DFT results

crystal  space group  theory  calculated energy gap [eV]
GeO4Si  P2_12_12, no. 18  HSE06@PBE  5.2